Task: estimate the PBEsol result for a Pb_S⁰ center in AlFPbS2 (P4/mmm) (supercell size: 30 atoms).
Answer: mean outward displacement of first-shell atoms from the defect site 0.178 Å and maximum atomic displacement in the host lattice 0.178 Å

Task: estimate the r2SCAN result for a V_C⁰ center (site 1 of 2) in 4H-CSi (supercell size: 72 atoms).
Answer: mean outward displacement of first-shell atoms from the defect site -0.011 Å and maximum atomic displacement in the host lattice 0.042 Å